{"formula": "Ag4Ni", "sg": "Fmmm", "xc": "MACE-MPA-0 (machine-learned potential)", "highest zone-center phonon frequency of the computed cell [cm⁻¹]": 176.0}